Calculated properties

## RbBiTi2O6 (space group Amm2)
LDA results
net moment: 0.00 μB/atom

## Ti2MoRh (space group Fm-3m, No. 225)
r2SCAN results
net moment: 0.00 μB/atom

## Zn(IO3)(NO3) (space group P3, No. 143)
HSE06 results
calculated band gap: 4.42 eV

## ScRh5P (space group P4/mmm, No. 123)
r2SCAN results
width of the hyperbolic range of photon energy: 0.00 eV
chroma C*: 5
lightness L*: 80
redness a*: 1
yellowness b*: -4
least plasma energy over polarisations: 4.37 eV